Compound & Case & Functional & Remark & Result \\
\hline
the reaction SiH3CH3* → CH3* + SiH3* on Si-terminated NiSi2(111) precovered with 1.7 PF3 per nm² & 1.15 nm² cell & r2SCAN+rVV10//rev-vdW-DF2 & the same calculation in rev-vdW-DF2 missed its lab check on clean surfaces' barriers; an adsorbed state may be short-lived & activation barrier for the back reaction starting from separately adsorbed products 2.71 eV \\
decomposition of SiH3Cl* to SiH3* + Cl* over Co/Si-terminated CoSi(100) in the presence of coadsorbed CO (3.4 nm⁻²) & surface cell area 1.17 nm² & optB88-vdW//rev-vdW-DF2 & the same calculation in rev-vdW-DF2 missed its lab check on clean surfaces' barriers; the barrier may be too high, as the path starts above the reactants' lowest state & activation barrier for the back reaction starting from separately adsorbed products 0.58 eV; ETS − E(gas-phase reactant) -1.08 eV \\